YScCuZn (F-43m, No. 216); r²SCAN; yttrium 4d density of states at the Fermi energy per eV per yttrium atom: 0.94; scandium 3d density of states at the Fermi energy per eV per scandium atom: 0.88; copper 3d density of states at the Fermi energy per eV per copper atom: 0.14; zinc 3d density of states at the Fermi energy per eV per zinc atom: 0.012